DFT results

LiYRhSb (F-43m) by DFT-PBEsol → c44 68.58 GPa, ν_VRH 0.278, longitudinal acoustic velocity (polycrystalline average) 4.912 km/s, transverse sound velocity v_t of the polycrystalline aggregate 2.725 km/s, Θ_D (elastic) 346.9 K